WMo$_{2}$ intermetallic (Fmmm), (001) biaxial strain, ε = +0.75% | DFT (PBE) (remark: without LO-TO splitting) | top optical phonon: 232 cm-1
Fe$_{2}$Co$_{3}$Ni$_{3}$ intermetallic (P4mm) | SevenNet-0 (machine-learned potential) (remark: without LO-TO splitting) | top optical phonon: 251 cm-1
Si$_{2}$GeSn (R3m), +2.4% uniaxial deformation along [1-100], cell otherwise fixed | GFN1-xTB (tight binding) (remark: without LO-TO splitting) | top optical phonon: 370 cm-1
hafnium zirconium sulfide (Hf$_{2}$ZrS$_{6}$) (R-3), (0001) biaxial strain, ε = -1% | vdW-DF-cx (remark: without LO-TO splitting) | top optical phonon: 334 cm-1